Computed values

crystal & system & theory & remark & forward barrier [eV] & reverse barrier [eV] & reaction energy (final less initial state) [eV] \\
\hline
O vacancy near the interface of Al-doped HfO2/SiO2 on Si(001) & 0.2 Å into the amorphous HfO2 from interface 3, the second interface of SiO2 with HfO2, total charge 0, reaction: the O vacancy + H2 → 2 H on its cations & r²SCAN & one path at one site in one model; may include a change elsewhere in the stack; not checked against measurements & 0.34 & 0.35 & -0.01 \\